Calculated properties

gaseous Al(CF3)2⁻, anion of: bis(trifluoromethyl)aluminium by ωB97M-V//ωB97X-D3(BJ) => ground-state 2S + 1 value 1
gaseous W(NO), name: nitrosyltungsten by ωB97M-V//ωB97X-D3(BJ) (remark: a ground state's spin is unsure; spin-contaminated) => ground-state 2S + 1 value 4
gaseous W(CH3N(CH3)NH)Cl4 by ωB97M-V//ωB97X-D3(BJ) => 2S + 1 of the lowest-energy spin state 2
gaseous MoO, name: molybdenum monoxide by ωB97M-V//ωB97X-D3(BJ) => ground-state 2S + 1 value 5
gaseous RuS2⁻, anion of: ruthenium disulfide by ωB97M-V//ωB97X-D3(BJ) (remark: a ground state's spin is unsure) => ground-state 2S + 1 value 4
gaseous NbCl by ωB97M-V//PBE0-D3(BJ) => spin multiplicity of the lowest-energy spin state 5
gaseous Re(OH)2⁻, anion of: dihydroxorhenium by ωB97M-V//ωB97X-D3(BJ) => ground-state 2S + 1 value 5
gaseous Sc(cyclo[C(CH2)CHCHCHCH])(MeCp)2 by ωB97M-V//ωB97X-D3(BJ) => 2S + 1 of the lowest-energy spin state 2
gaseous Pt(acac)⁺, cation of: (acetylacetonato)platinum by ωB97M-V//ωB97X-D3(BJ) => ground-state 2S + 1 value 1
gaseous Bi(SiH3), name: (silyl)bismuth by ωB97M-V//ωB97X-D3(BJ) => ground-state 2S + 1 value 3
gaseous FeCpMe(CO)2 by ωB97M-V//PBE0-D3(BJ) => spin multiplicity of the lowest-energy spin state 1
gaseous IrOCl3, name: trichlorooxoiridium by ωB97M-V//ωB97X-D3(BJ) => ground-state 2S + 1 value 1
gaseous Ir(CO)⁺, cation of: carbonyliridium by ωB97M-V//ωB97X-D3(BJ) => ground-state 2S + 1 value 3
gaseous WCl4Br⁻, anion of: bromotetrachlorotungsten by ωB97M-V//ωB97X-D3(BJ) => ground-state 2S + 1 value 3
gaseous Sn(NMe2)3⁺, cation of: tris(dimethylamido)tin by ωB97M-V//ωB97X-D3(BJ) => ground-state 2S + 1 value 1
gaseous InH(OiPr)⁻, anion of: hydrido(isopropoxo)indium by ωB97M-V//ωB97X-D3(BJ) => ground-state 2S + 1 value 1